crystal; symmetry; theory; shear modulus μ [GPa]; modulus of elasticity in tension [GPa]
Fe1 Ge2 O7 Y1; C2/m, #12; r2SCAN+U; 29; 80
Au5 Sc3; P4/mmm, #123; r2SCAN; 47; 125